Crystal  Symmetry  Theory  Resistivity at 300 K of a square wire 8 nm wide, with spin-orbit coupling [μΩ cm]
Hf4ZrAl3C7  P3m1, #156  PBEsol  40.9
Li5Pd4Pt  P-6m2, #187  PBEsol  7.30
BaZnSnAs  I4/mmm  PBEsol  39.7
Ta2NbRe2  I4/mmm  PBEsol  22.1
Pt5Te6  R-3m, #166  PBEsol  31.2
ScMgCu2  Fm-3m, #225  PBEsol  20.6
ScHfN2  P4/mmm  PBEsol  17.7
NbVTc2  Fm-3m  PBEsol  29.6
PtTe  P63mc, #186  PBEsol  30.5